Simulation summary

- a free-standing (100) film of 2 cation layers cut from polar orthorhombic (Pca21) HfO2, polar axis c, bare: r²SCAN+rVV10 (remark: not checked against measurements; the film left that phase as it relaxed, and what it became depends on the search) excess stress per surface in the direction of the 5.01 Å cell edge (positive values tensile) 0.65 N/m, excess stress per surface transverse to the 5.01 Å cell edge (positive values tensile) 0.81 N/m, per-face excess shear stress magnitude along the 5.01 Å cell vector 5.59 N/m